Calculated properties

## wurtzite ZnS in P63mc, +1% biaxial strain in the (0001) plane
PET-OMat-S+D3(BJ) (machine-learned potential) results
energy relative to the unstrained cell: 1.667 meV/atom
mean in-plane stress, positive in tension: 1.388 GPa

## wurtzite aluminum nitride in P63mc, #186, uniaxial strain ε = +2.4% along [1-100]
MACE-MPA-0+D3(BJ) (machine-learned potential) results
energy relative to the unstrained cell: 5.569 meV/atom
uniaxial stress, positive in tension: 7.202 GPa

## hcp Sc in P63/mmc, -3% uniaxial strain along [0001]
PET-OMAD-S (machine-learned potential) results
energy relative to the unstrained cell: 4.231 meV/atom
uniaxial stress, positive in tension: -2.178 GPa

## beta-silicon carbide, biaxial ε_∥ = -0.5%, (001) plane
PBE+D3(BJ) results
energy relative to the unstrained cell: 0.719 meV/atom
mean in-plane stress, positive in tension: -2.265 GPa

## griceite (lithium fluoride), uniaxial strain ε = +0.5% along [001]
PET-OMAD-S (machine-learned potential) results
energy relative to the unstrained cell: 0.065 meV/atom
uniaxial stress, positive in tension: 0.531 GPa

## ZB gallium arsenide, +2.4% (001) biaxial strain, out-of-plane dimension fixed
PET-MAD-S 1.6 (machine-learned potential) results
energy relative to the unstrained cell: 11.11 meV/atom
mean in-plane stress, positive in tension: 3.108 GPa

## As1 B2 Sb1 in P-4m2, #115, biaxial ε_∥ = +2%, (100) plane
PET-OMat-S (machine-learned potential) results
energy relative to the unstrained cell: 10.26 meV/atom
mean in-plane stress, positive in tension: 4.980 GPa

## As1 B1 Ga1 Sb1 in R3m, #160, +2.4% (0001) biaxial strain, out-of-plane dimension fixed
PBEsol results
energy relative to the unstrained cell: 13.43 meV/atom
mean in-plane stress, positive in tension: 4.449 GPa

## rock-salt MgS in Fm-3m, +3% uniaxial strain along [110], other dimensions held
SevenNet-0 (machine-learned potential) results
energy relative to the unstrained cell: 5.795 meV/atom
uniaxial stress, positive in tension: 3.395 GPa

## wurtzite gallium nitride, uniaxial strain ε = -3% along [0001]
PBE results
energy relative to the unstrained cell: 11.45 meV/atom
uniaxial stress, positive in tension: -10.18 GPa

## Be1 Se1 Te1 Zn1 in P3m1, #156, -1.5% (0001) biaxial strain, out-of-plane dimension fixed
PET-OMat-S+D3(BJ) (machine-learned potential) results
energy relative to the unstrained cell: 5.005 meV/atom
mean in-plane stress, positive in tension: -2.460 GPa

## stishovite (silica), +2% strain along [100], no Poisson relaxation
PET-OMAD-S (machine-learned potential) results
energy relative to the unstrained cell: 3.969 meV/atom
uniaxial stress, positive in tension: 8.003 GPa

## B3 zinc oxide, uniaxial strain ε = -3% along [111]
PBEsol+D3(BJ) results
energy relative to the unstrained cell: 4.230 meV/atom
uniaxial stress, positive in tension: -4.366 GPa

## graphite (C) in P63/mmc, +1% biaxial strain in the (0001) plane
r2SCAN+rVV10 results
energy relative to the unstrained cell: 6.644 meV/atom
mean in-plane stress, positive in tension: 12.31 GPa

## B2NP in P-4m2, +1% uniaxial strain along [001], other dimensions held
r²SCAN results
energy relative to the unstrained cell: 1.296 meV/atom
uniaxial stress, positive in tension: 5.169 GPa

## H1 Se1 Y1 in P-6m2, #187, +2.4% strain along [11-20], no Poisson relaxation
AM05 results
energy relative to the unstrained cell: 5.004 meV/atom
uniaxial stress, positive in tension: 4.010 GPa